Computed values

TiVB2 (space group Amm2) was studied in r2SCAN meta-GGA, where its net spin moment equals 0.00 Bohr magnetons per atom.

Ni2FeS3 (space group P-62m) was studied in r2SCAN meta-GGA, where its volume equals 14.4 A^3/atom.

Within r2SCAN meta-GGA, the FeB-type HfB (210) surface (space group Pnma) is found to have a WF of 3.93 eV.

Within r2SCAN with independent particles and HSE06's gap, LuBi3O6 (space group Ia-3) is found to have a V-number of 15.5, a spread in the absorption edge across light polarizations of 0.00 eV, an independent-particle electronic dielectric constant of 5.59, a photovoltaic efficiency limit for an absorber thickness of 500 nm of 0.9 % and an α(589 nm) of 0.00 per μm.

W2MnB2 (space group Immm) was studied in r2SCAN meta-GGA, where its site magnetic moment (max.) equals 2.00 Bohr magnetons, its net magnetization equals 0.46 T, its magnitude of the spin polarisation of the Fermi-level density of states equals 3 % and its ferromagnetic stabilization energy relative to the lowest competing magnetic order equals 11.3 meV per magnetic atom.

Within r2SCAN meta-GGA, Nb2VC2 (space group C2/m) is found to have a bulk resistivity at room temperature of 26.3 μΩ·cm.

Within r2SCAN+U, La2Co2O5 (space group Pnma) (temperature: 300) is found to have a four-phonon scattering fraction for heat-carrying modes at 300 K from the Boltzmann transport equation with r2SCAN+U of 8.4 % and a MFP above which phonons contribute half of κL at 300 K from the Boltzmann transport equation with r²SCAN+U of 12.1 nm.

NF3 (space group P213) was studied in r2SCAN+rVV10, where its volume equals 13.6 A^3/atom.

PbP (space group I4mm) was studied in r2SCAN meta-GGA, where its current spin polarization P (majority minus minority) equals 0.00 %, its smallest principal plasma frequency equals 2.27 eV, its free-carrier plasma frequency along the direction where it is highest equals 8.20 eV, its resistivity × mean free path (ρλ) equals 13.5 10⁻¹⁶ Ω m², its best-axis resistivity scaling figure of merit ρ0 × λ equals 9.4 10⁻¹⁶ Ω m² and its ρλ figure of merit along the least favorable axis equals 101.5 10⁻¹⁶ Ω m².

Sc2ZnB6 (space group P6/mmm) (temperature: 300) was studied in PET-OMAD, anharmonic (SCPH), on a structure that the potential relaxed and DFT didn't, where its static ω_min in the supercell (SCPH, ML potential, T = 300 K) equals 77 cm-1, its static ω of the softest cell-doubling phonon (T = 300 K, SCPH, ML potential) equals 82 cm-1, its lattice anharmonicity σ for thermal plus zero-point displacements at 300 K by SCPH with a machine-learning force field equals 0.21, its F_vib(300 K, SCPH, MLIP) equals 66.4 meV/atom, its lowest temperature of dynamical stability from SCPH with an MLIP equals 0.0 K and its anharmonicity score at 300 K for classical nuclei from SCPH with an ML potential equals 0.19.

Within r2SCAN meta-GGA, Na2Gd3VW4O20 (space group I-4) is found to have a crystallographic density Dx of 7.05 g/cc, an energy relative to competing phases of 23 meV/atom and a cohesive energy of 6.39 eV/atom.

NaAsP2S6 (space group P1) was studied in r2SCANh, where its net spin moment equals 0.00 Bohr magnetons per atom.